| Crystal | Symmetry | Case | Functional | Remark | Result |
|---|---|---|---|---|---|
| gaseous RuF(CO)4 | - | name: tetracarbonylfluororuthenium | ωB97M-V//ωB97X-D3(BJ) | - | proportion of Ru 4d character in the extra electron's orbital in the optimised anion structure 50 %; proportion of C 2p character in the extra electron's orbital in the optimised anion structure 19 %; proportion of O 2p character in the extra electron's orbital in the optimised anion structure 13 %; proportion of C 2s character in the extra electron's orbital in the optimised anion structure 10 %; proportion of F 2p character in the extra electron's orbital in the optimised anion structure 4 %; r_rms of the extra electron's orbital in the relaxed anion 1.7 Å |
| non-crystalline Si₃N₄ with 4.3 surface NH₂ and 4.3 surface NH per square nanometer | - | (benzene)(1,3-cyclohexadiene)ruthenium adsorbed on a full inhibitor layer of acetylacetone (enol) (bound by Hacac + NH2* → C5H7O2* + NH3; 3.4 per nm²), less one molecule per cell,, in-plane cell area 1.16 nm² | optB88-vdW//r²SCAN+rVV10 | not checked against measurements; one patch of a glass that a learned potential made; the slab has a lower form | molecular ΔE_ads (negative for binding) -0.87 eV |
| reaction Ti(N(CH3)2)(Cp)* → Ti(Cp)* + N(CH3)2* on Si-terminated TiSi(210) (axes b < c < a) | - | - | optB88-vdW//rev-vdW-DF2 | this method puts whole depositions too far uphill | reaction energy with each species adsorbed separately 0.82 eV |
| α-cristobalite SiO₂(101) with a single-silanol density of 4.9 nm⁻² | - | band of the symmetric C-H stretch of CH2 bonded to two C (one mode per cell) at the reacting site after the step O-H* + Ru(EtCp)(dmpd) → O-Ru(EtCp)* + Hdmpd (dmpd = 2,4-dimethylpentadienyl), 1.6 nm² per periodic cell | rev-vdW-DF2 | such values missed their lab check in r2SCAN+rVV10; the product may have lower forms | harmonic wavenumber 2898 cm-1 |
| splitting of CH₃CH* into CH₃* and CH* on the RuAl(100) surface with aluminum as the outermost layer | - | - | rev-vdW-DF2 | - | C···C distance in the TS, breaking bond 2.17 Å; magnitude of the TS imaginary frequency with the slab atoms held fixed 425 cm-1; net Bader charge of the adsorbate at the transition state -1.64 e; ZPE correction to the forward barrier -0.09 eV |
| N₅Ta₄ | I4/m | Si interstitial defect | RPBE on r²SCAN geometries | not checked against measurements | Si defect formation energy (reference: elemental bulk Si) 2.85 eV |
| reaction W((CH3)3CN)(N(CH3)2)2* → W(N(CH3)2)2* + (CH3)3CN* on W(110) | - | - | r²SCAN+rVV10//rev-vdW-DF2 | this method puts whole depositions too far uphill | reaction energy with each species adsorbed separately -1.33 eV |
| L12 Al3Sc(111) / CsCl-type RhAl(110) junction | - | stack order bottom → top, 5:12 coincidence-lattice match, strained by at most 1.5%, twist angle 19° between consecutive crystals' close-packed rows | LAK + Landauer transport | the same calculation in r2SCAN missed its lab check on sharp joins of pure metals; an idealized interface | area-specific resistance 3.76 fΩ m²; average interface reflection coefficient for electrons coming from the Al₃Sc below 68.6 %; mean backscattering probability for electrons from the upper RhAl 58.5 %; areal Landauer conductance 0.1692 ×10¹⁵ S/m² |
| the aqueous cleavage of the Si-N bond of SiF-NH at a corner of the cage Si4(NH)6, whose other corners bear H (a cluster model of silicon nitride) by HF with H3O⁺ | - | 3 further explicit waters, etchant at 1 mol/L, its parts already together, associative path | ωB97M-V/SMD//B3LYP-D4 | this method missed its lab check | G(reactant complex) − G(separated reactants) at 25 °C -16.7 kJ/mol; ΔG‡(TS1) relative to separated reactants (Si–F formation + 2 H transfers, 25 °C) -4.9 kJ/mol; relative Gibbs energy of the intermediate adduct (25 °C, separated reactants taken as zero) -87.3 kJ/mol; Gibbs free energy change from the separated reactants to the product complex at 25 °C -166.6 kJ/mol |
| wurtzite ZnO | - | (0001) film at -3% biaxial strain | r²SCAN+rVV10 | - | density 5.953 g/cm³; effective frequency of polar phonons polarized perpendicular to c 417 cm-1; effective polar phonon frequency along c 430 cm-1 |
| charge-compensated wurtzite Al₀.₈₃Sc₀.₁₇N with 4.17% of the cation sites and 4.17% of the N sites vacant | - | cell and ions relaxed to zero stress, one Al₃₈Sc₈N₄₆ SQS cell, single ferroelectric domain | GGA-PBEsol | - | piezoelectric charge constant d33 20.2 pm/V; piezoelectric charge constant d31 -7.1 pm/V; piezoelectric charge constant d15 -3.0 pm/V; film piezoelectric modulus d33,f under substrate clamping, along c 12.12 pm/V |
| HCOOH* dissociation into HCO* and OH* on Rh(111) with 9.9 preadsorbed CO per nm² | - | slab cell with a surface area of 1.01 nm² | harmonic transition-state theory on RPBE//rev-vdW-DF2 | the barrier may be too high, as the path starts above the reactants' lowest state | 300 °C reverse rate constant per site at unit coverages, log10(k/s⁻¹) 7.1; base-10 logarithm of the reaction probability per incident gas molecule at 300 °C, if not blocked by the layer -24.1 |
| an isolated pair of neutral Be and F atoms | - | lowest electronic state found, classical scattering by the repulsive part of the potential, by centre-of-mass energy | scalar-relativistic ωB97M-V | not checked against measurements | momentum-transfer cross section at 100 eV 1.15 Å²; momentum-transfer cross section at 300 eV 0.528 Å²; momentum-transfer cross section at 1000 eV 0.177 Å²; momentum-transfer cross section at 3000 eV 0.0559 Å² |
| In-Zn-O in the amorphous phase (In:Zn at. ratio 1:1) | - | In atom (neighbours O at 2.02, 2.12, 2.13, 2.17 and 2.23 Å; nearest metal In at 3.22 Å; 2.8 Å from the defect) at interstitial H (charge +1; as a hydroxyl; nearest metals In at 2.6 Å, In at 2.6 Å, In at 2.7 Å, In at 2.8 Å and In at 2.8 Å) | HSE06 ΔSCF on r²SCAN geometries | not checked against measurements; a learned potential made the glass; includes a lasting rearrangement of the glass; without the cell's charged background, about 0.2 eV higher per unit of positive charge | In 3d chemical shift in binding energy, referenced to the average of all In sites in the defect-free film 0.26 eV |
| amorphous mixed oxide of indium, gallium and zinc in the atomic proportions 1:1:4 | - | In atom (with a share of the trapped electrons; neighbours O at 2.05, 2.06 and 2.08 Å; nearest metal In at 2.66 Å; 2.49 Å from the defect) at interstitial H (charge -1; as a hydroxyl; nearest metals Zn at 2.2 Å, Zn at 2.3 Å, In at 2.5 Å, Zn at 2.7 Å and Zn at 2.9 Å) | r2SCAN meta-GGA | a learned potential made the glass; metals trap two of the electrons, and in HSE06 such forms are almost never as stable as charge +1; includes a lasting rearrangement of the glass | number of s electrons gained within the atom's sphere on introducing the defect 0.12 |
| the aqueous cleavage of the Si-O bond of Si(OSiH3)(OH)2-OSiH3 (a cluster model of SiO2) by HF | - | 1 further explicit water, etchant at 1 mol/L, associative path | LC-ωPBE-D3(BJ)/SMD//B3LYP-D4 | this method missed its lab check | G(reactant complex) − G(separated reactants) at 25 °C 23.2 kJ/mol; ΔG‡(TS1) relative to separated reactants (Si–F formation + 2 H transfers, 25 °C) 83.8 kJ/mol; Gibbs free energy of the first intermediate (adduct) relative to the separated reactants at 25 °C 29.3 kJ/mol; ΔG(separated reactants → TS2) at 25 °C with 2 H transfers in TS2 71.4 kJ/mol; Gibbs free energy change from the separated reactants to the second intermediate, an adduct, at 25 °C 44.2 kJ/mol; Gibbs free energy change from the separated reactants to the product complex at 25 °C 17.3 kJ/mol |
| Al(C₆H₅O₃)(H₂O)₄²⁺ (aq) | - | octahedral, singlet, ligand bound by 1 carbonyl O and 1 phenolic O; ligand, in any protonation state: maltolate | ωB97M-V/SMD//B3LYP-D4 with no outer waters | - | Al IAO atomic charge 1.52 e; intrinsic atomic orbital charge on the maltolate ligand -0.41 e; mean IAO charge of the aqua ligands 0.22 e; intrinsic atomic orbital (IAO) charge of the most positive hydrogen 0.459 e |
| gas-phase electron-impact dissociative ionization e + GeFBr₂ → GeFBr⁺ + Br + 2e | - | - | B2GP-PLYP-D3(BJ)//ωB97X-D3(BJ) | not checked against measurements | thermodynamic energy threshold E_thr at 0 K 11.65 eV |
| the reaction NH3* + O* → NH2* + OH* on Ru(0001) precovered with 7.9 O per nm² | - | 1.02 nm² cell | rev-vdW-DF2 | not checked against measurements | reaction energy with each species adsorbed separately 0.68 eV |
| clean C54-TiSi₂(001) | - | P atom (in PH2; bonded to 2 H, and to Si and Ti of the surface) of reacted PH3 (split into PH2 (on Si and Ti) and H (on Si and Ti)), coverage 0.64 × 10¹⁴ cm⁻² | r²SCAN on r²SCAN+rVV10 geometries | the thin slab distorts; the surface is metastable, as it has a lower form; other products may be lower | ground-state partial charge on P from Bader analysis 0.30 e; final-state Bader charge of P, including the core-hole charge -0.37 e; change in adsorbate Bader electron population from the ground state to the core-hole state (overestimates electron transfer) 0.71 |
| an O vacancy near the interface of amorphous Hf0.5Zr0.5O2 on amorphous SiO2 | - | 2.7 Å into the amorphous Hf0.5Zr0.5O2 from interface 1, at a site bonded to 2 Hf + 1 Zr | TASK | one site in one model; a metastable level in HSE06; includes a wider rearrangement of the stack; not converged with the cell's size; the same calculation in HSE06 missed its lab check | +1/0 CTL referenced to the VBM of amorphous Hf₀.₅Zr₀.₅O₂ 3.95 eV |
| reaction Ir(MeCp)* → Ir(cyclo[C(CH2)CHCHCHCH])* + H* on Ir(211) | - | - | harmonic transition-state theory on r²SCAN+rVV10//rev-vdW-DF2 | the same calculation in rev-vdW-DF2 missed its lab check on barriers | 200 °C forward rate constant, log10(k/s⁻¹) 7.9; 300 °C forward rate constant, log10(k/s⁻¹) 8.7; 400 °C forward rate constant, log10(k/s⁻¹) 9.2; 300 °C reverse rate constant per site at unit coverages, log10(k/s⁻¹) -0.9 |
| hydroxylated monoclinic ZrO2(-111), with 2.3 terminal OH, 2.3 bridging OH and 2.3 H2O per nm² | - | reaction O-H* + GaMe3 → O-GaMe2* + CH4 (first ligand exchange), in-plane supercell area 1.33 nm² | RPBE//r²SCAN+rVV10 | r2SCAN+rVV10 missed its lab check on barriers | ΔETS with reactants at infinite separation as reference 0.77 eV; reverse barrier height with respect to the products in their adsorbed state 1.94 eV |
| In-Ga-O in the amorphous phase (In:Ga at. ratio 1:1) | - | O atom (bonded to 4 In at 2.10 to 2.16 Å), melt-quench model no. 1, without defects | LAK on r²SCAN geometries | such values missed their lab check; a learned potential made the glass; the sign means little, as η is near 1 | C_Q(¹⁷O) -1.32 MHz |